DFT results

r2SCAN on HSE06 geometries predicts that a vacancy–Si defect pair (VN–SiAl) in w-AlN (charge +1, spin 1/2, about Cs symmetry, nucleus: Al with 4 N at 1.88 to 1.90 Å, 6.3 Å from the atom with the most spin, mean of 2 alike) has a quadrupole coupling eQVzz/h of ²⁷Al of 1.53 MHz and a net spin on the atom (in its Voronoi cell) of 0.006 electrons.